First-principles data

| crystal | case | functional | remark | electronic energy of the doublet relative to the quartet [eV] |
|---|---|---|---|---|
| gaseous NiClBr⁺ | quartet, cation of: bromochloronickel | PBE0-D3(BJ)//ωB97X-D3(BJ) | the doublet is spin-contaminated, so the true gap may differ much; a ground state's spin is unsure | 0.11 |
| gaseous RuCl3(OH)⁻ | quartet, anion of: trichloro(hydroxo)ruthenium | ωB97M-V//ωB97X-D3(BJ) | - | 0.41 |
| gaseous Fe(acac)2⁻ | quartet, anion of: bis(acetylacetonato)iron | ωB97M-V//ωB97X-D3(BJ) | the doublet is spin-contaminated, so the true gap may differ much; spin-contaminated | 0.35 |
| gaseous CoS | name: cobalt monosulfide | PBE0-D3(BJ)//ωB97X-D3(BJ) | the doublet is spin-contaminated, so the true gap may differ much | 0.54 |